Calculated properties

Formula & Space group & Functional & Remark & Formation enthalpy [eV atom⁻¹] \\
\hline
PbCdTeSe & P4/mmm & PET-OMat-S (machine-learned potential) & - & -0.35 \\
FePbTeO6 & P-31c & GGA-PBEsol & - & -1.25 \\
FeOI & P2/c & r2SCAN+rVV10 & - & -1.17 \\
orthorhombic BiPd₆Sr & Cmmm, No. 65 & SevenNet-l3i5 (machine-learned potential) & - & -0.33 \\
CsScMnCl6 & P312 & MS1 & doubtful: it includes the strain energy of another functional's geometry & -1.98 \\
Hf5Al4 & P63/mcm & r²SCAN & - & -0.37 \\
tetragonal CrRu₅Si₄ & P4/mmm, No. 123 & AM05 & not the ground state; doubtful: it includes the strain energy of another functional's geometry & -0.59 \\
MoPt2Te6 & C2/m & r2SCAN+rVV10 & - & -0.29 \\
monoclinic CaP₄Sr & C2, No. 5 & vdW-DF3-opt1 & - & -0.72 \\
tetragonal Ba₄CaO₅ & I4/m, No. 87 & r²SCAN & - & -2.84 \\
monoclinic Al₂Co₃Pt & Cm, No. 8 & PET-OMat-S (machine-learned potential) & - & -0.34 \\
monoclinic Ge₃S₈Sr₂ & C2/m, No. 12 & LAK & doubtful: it includes the strain energy of another functional's geometry & -0.87 \\
KAuF4 & P4/mmm & LDA & - & -1.74 \\
orthorhombic Al₄CoRu₃ & Cmmm, No. 65 & SCAN & doubtful: it includes the strain energy of another functional's geometry & -0.81 \\
monoclinic Cu₂Si₂Zn & C2/m, No. 12 & r²SCAN & - & 0.10 \\
triclinic C₂₄H₁₅BiF₆O₈S₈ & P1̄, No. 2 & rVV10 & - & -0.49 \\
hexagonal InO₃Ti₄ & P6₃/mmc, No. 194 & r²SCAN & - & -1.99 \\
tetragonal InLu₂Pt₂ & P4/mbm, No. 127 & r²SCAN & - & -1.19 \\
trigonal ClNOY₂ & P3m1, No. 156 & SevenNet-l3i5 (machine-learned potential) & - & -2.50 \\
VWMoPd & I4mm & GGA-PBEsol & - & -0.05 \\
rhombohedral CdPb₄Se₃Te₂ & R3̄m, No. 166 & mBEEF & doubtful: it includes the strain energy of another functional's geometry & -0.46 \\
orthorhombic AgAlY & Pnma, No. 62 & PET-OMat-S (machine-learned potential) & - & -0.44 \\
trigonal Ge₃SSe₃Te₂ & P3m1, No. 156 & rev-vdW-DF2 & - & -0.09 \\
trigonal Hg₂Pb₄SeTe₅ & P3m1, No. 156 & BEEF-vdW & - & -0.20 \\